1. ScRhCu2 (P4/mmm), neutral Rh vacancy (V_Rh), supercell of 32 atoms: HSE06 density of states within about 0.4 eV of the Fermi level 0.257 states/eV per atom
2. Y2AuIn8 (P4/mmm), neutral Y self-interstitial (Y_i), supercell of 33 atoms: r2SCAN density of states within about 0.4 eV of the Fermi level 0.397 states/eV per atom
3. La5Si3O (Fmmm), neutral La vacancy (V_La) (14-fold site), supercell of 36 atoms: r2SCAN density of states within about 0.4 eV of the Fermi level 0.665 states/eV per atom
4. PtInF6 (P-1), neutral Pt vacancy, 32-atom cell: r2SCAN+D3(BJ) density of states within about 0.4 eV of the Fermi level 0.000 states/eV per atom
5. MgPd5 (R32), Au-on-Pd substitution (Au_Pd) (next to 2 Mg and 10 Pd), 1 of 20 replaced: PBEsol density of states within about 0.4 eV of the Fermi level 1.203 states/eV per atom
6. AgCu2SbSe4 (I-42m), Si substituting for Sb, 1 in 4: BEEF-vdW density of states within about 0.4 eV of the Fermi level 0.383 states/eV per atom
7. Hf2NiCu3Ga2 (P3m1), neutral Cu antisite on the Ga site (Cu_Ga) (next to 6 Cu), supercell of 32 atoms: PBEsol density of states within about 0.4 eV of the Fermi level 0.483 states/eV per atom
8. CoRu3GeSi3 (R3): r2SCAN density of states within about 0.4 eV of the Fermi level 0.416 states/eV per atom, spin polarisation near the Fermi level 36.54 %, largest spin moment on one atom 1.087 μB
9. HfZrZn4 (F-43m), Ga-on-Zn substitution (Ga_Zn), 1 of 16 replaced: LDA density of states within about 0.4 eV of the Fermi level 0.931 states/eV per atom
10. Zr6PtPd (Pm-3), Na-on-Zr substitution (Na_Zr), 1 of 24 replaced: r2SCAN density of states within about 0.4 eV of the Fermi level 1.065 states/eV per atom
11. Au3Cu (Pm-3m), Ga-on-Cu substitution (Ga_Cu), dopant: Ga, 12.5%: r2SCAN+SOC density of states within about 0.4 eV of the Fermi level 0.301 states/eV per atom
12. Ru5CuAl6 (C2/m), Pb-on-Al substitution (Pb_Al) (next to 6 Al, 2 Cu and 6 Ru), 1 of 12 replaced: r2SCAN density of states within about 0.4 eV of the Fermi level 0.448 states/eV per atom